Computed values

[MACE-MPA-0 (machine-learned potential)] Mo1 Si6 W2 [Fmmm], (110) face, 3.9 Å film: E_surf = 2.18 J/m^2
[RPBE] wulfenite (PbMoO4) [I41/a], (001) surface, 12.3 Å film (remark: doubtful: it includes the strain energy of another functional's geometry): E_surf = 0.16 J/m^2
[PET-OMAD-S+D3(BJ) (machine-learned potential)] Ba1 C1 Cl1 N1 S1 [P21/m], (010) face, 9.2 Å film: E_surf = 0.44 J/m^2
[PET-MAD-S 1.6 (machine-learned potential)] Sc3In2AlN6 [C2/m], (100) surface, 9.5 Å film: E_surf = 2.20 J/m^2
[MACE-MPA-0 (machine-learned potential)] δ-WN [P-6m2], (11-20) surface, 8.6 Å film: E_surf = 2.22 J/m^2
[PBEsol] NiSb2 [Pnnm], (010) surface, 12.6 Å film: E_surf = 0.98 J/m^2
[PBEsol] ordered Hf0.5Ti0.5N [P-3m1], (10-10) face, 10.5 Å film: E_surf = 1.91 J/m^2
[PBEsol] rock-salt indium phosphide [Fm-3m], (001) face, 16.4 Å film: E_surf = 0.52 J/m^2 [expt.: InP (F-43m): surface energy 0.86 J/m² (single crystal, (110) face, indentation bend fracture)]
[PBE] Al1 As3 In2 [P3m1], (11-20) face, 6.3 Å film (remark: doubtful: it includes the strain energy of another functional's geometry): E_surf = 0.51 J/m^2
[PBEsol] Al4 Cu1 Ru1 [I422], (100) face, 8.9 Å film: E_surf = 1.86 J/m^2
[PBEsol] CoWP [Pnma], (001) surface, 13.5 Å film (remark: doubtful: it includes the strain energy of another functional's geometry): E_surf = 2.85 J/m^2
[SevenNet-l3i5 (machine-learned potential)] O7 Sc2 Si1 Ti1 [Cm], (010) face, 8.6 Å film: E_surf = 1.18 J/m^2
[PBE] vanadium dioxide(R), (100) face, 4.6 Å film: E_surf = 0.59 J/m^2
[MACE-MPA-0 (machine-learned potential)] Ir2ZnB2 [I4/mmm], (101) surface, 8.6 Å film: E_surf = 1.87 J/m^2
[PBE] ferroelectric sodium nitrite, (010) face, 8.1 Å film (remark: doubtful: it includes the strain energy of another functional's geometry): E_surf = 0.33 J/m^2
[PET-OMAD-S (machine-learned potential)] 211 MAX phase Zr2CAl, (10-10) face, 14.2 Å film: E_surf = 2.19 J/m^2
[PBEsol] In2GaP2As [Imm2], (010) surface, 18.4 Å film: E_surf = 0.71 J/m^2
[BLYP] wurtzite AlP [P63mc], (10-10) surface, 16.7 Å film (remark: doubtful: it includes the strain energy of another functional's geometry): E_surf = 0.69 J/m^2
[RPBE] Al1 As1 In2 P2 [Imm2], (010) face, 12.4 Å film (remark: doubtful: it includes the strain energy of another functional's geometry): E_surf = 0.49 J/m^2
[PBEsol] Ge1 Pd1 Ti1 [P-62m], (10-10) face, 9.5 Å film: E_surf = 2.04 J/m^2
[CHGNet 0.3.0 (machine-learned potential)] L10 iron palladium, (110) face, 9.4 Å film: E_surf = 0.89 J/m^2
[AM05] epsilon-Ag3Sn, (100) face, 7.2 Å film (remark: doubtful: it includes the strain energy of another functional's geometry): E_surf = 0.84 J/m^2
[WC] rock-salt barium sulfide [Fm-3m], (110) face, 17.8 Å film (remark: doubtful: it includes the strain energy of another functional's geometry): E_surf = 0.71 J/m^2
[PBEsol] Bi1 Ca1 F1 Zn1 [P4/nmm], (100) face, 6.3 Å film: E_surf = 0.50 J/m^2
[PET-OMAD-S (machine-learned potential)] Cu2 La1 Si2 [I4/mmm], (100) face, 4.1 Å film: E_surf = 1.39 J/m^2
[PET-OMat-S (machine-learned potential)] Ag1 Ge1 Li2 [Fm-3m], (110) face, 8.7 Å film: E_surf = 0.56 J/m^2
[SevenNet-l3i5 (machine-learned potential)] Al2 As3 B2 Sb1 [Cm], (010) face, 5.6 Å film: E_surf = 0.49 J/m^2
[PBEsol] ordered CdS0.8Se0.2 [R3m], (11-20) face, 8.3 Å film: E_surf = 0.39 J/m^2
[LDA] rutile hafnia, (001) face, 4.8 Å film: E_surf = 2.67 J/m^2
[PBE] Ta2Co [I4/mcm], (101) surface, 5.8 Å film: E_surf = 2.82 J/m^2
[SevenNet-0 (machine-learned potential)] Co1 Ni1 Si2 [P21], (001) face, 8.8 Å film: E_surf = 0.93 J/m^2
[PBE] Al3 As2 Sb1 [Imm2], (100) face, 6.2 Å film (remark: doubtful: it includes the strain energy of another functional's geometry): E_surf = 0.69 J/m^2